Computed values

DFT (LDA) predicts that trigonal Ti$_{2}$Se$_{3}$Te [P3m1, No. 156] has an average volume per atom of 22.3 Å3/atom.

DFT-PBEsol predicts that CdO [Fm-3m] has an E$_{f}$ of -1.06 eV per atom. Experiment gives it a formation enthalpy of -61.7 kcal/mol (monteponite, 298 K).

DFT-PBEsol gives the (10$\bar{1}$0) rhombohedral AlCo surface [R$\bar{3}$m, No. 166] (5.4 Å film) a density of states within about 0.2 eV of the Fermi energy of 0.915 states/eV per atom, a spin polarisation of the electronic states near the Fermi level of -27.68 % and a maximum spin magnetic moment on a single atom of 1.328 μB.

GFN1-xTB (tight binding) gives monoclinic Al$_{4}$Ga$_{4}$N$_{2}$As$_{5}$P [Cm, No. 8] a Voigt–Reuss–Hill shear modulus of 34.54 GPa, a Young's modulus (Voigt–Reuss–Hill average) of 87.84 GPa, a highest Γ-point phonon frequency of the simulation cell of 463.1 cm-1, a mixing energy relative to Ga$_{2}$Al$_{2}$NP$_{3}$ and Ga$_{2}$Al$_{2}$NAs$_{3}$ in the Cm structure of -5.420 meV per atom, a Poisson's ratio (Voigt–Reuss–Hill average) of 0.272 and an empirically estimated Vickers hardness of 5.216 GPa.

DFT-PBEsol gives the (11-20) surface of GaAl2As2Sb [P3m1] (8.3 Å film) a computed E$_{g}$ of 0.81 eV.

DFT-PBE gives the (11-20) surface of Al2CS [R-3m] (6.4 Å film) a surface energy of 1.40 J m-2.

PBE0@PBE gives the (11$\bar{2}$0) rhombohedral ZnCdTe$_{2}$ surface [R3m, No. 160] (6.8 Å film) a computed E$_{g}$ of 2.99 eV.

DFT-PBE gives A15 PbNb$_{3}$ [Pm$\bar{3}$n, No. 223] (remark: doubtful) a density of states within about 0.4 eV of the Fermi energy of 1.051 states/eV per atom.